## KBaBiUO7 (Imma), (001) surface
DFT-r2SCAN results
surface energy σ: 1.0 J/m²